Computed values

DD-RSH-CAM run on La2ZnPdO6 in P21/c, O vacancy, site 4e at 0.34 0.21 0.05 (remark: further charges may be stable) finished: (2+/+) defect level above the top of the valence band = 1.02 eV, (2+/+) defect level below the bottom of the conduction band = 2.65 eV, (+/0) defect level above the top of the valence band = 1.93 eV, (+/0) defect level below the bottom of the conduction band = 1.73 eV
DD-RSH-CAM run on calcium chloride hydroxide in P63mc, N_{O} defect (remark: further charges may be stable) finished: (0/-) defect level above the top of the valence band = 5.28 eV, (0/-) defect level below the bottom of the conduction band = 3.66 eV